r2SCAN meta-GGA run on YSb2 (P4/nmm) finished: heat of formation = -0.79 eV/atom
r²SCAN+SOC run on Cu2B2S2TeSe (C2) finished: heat of formation = -0.20 eV/atom
r²SCAN+SOC run on PbHgS2 (P4/mmm) finished: heat of formation = -0.29 eV/atom
DFT (PBEsol) run on Hf4CP (I41md) finished: heat of formation = -0.70 eV/atom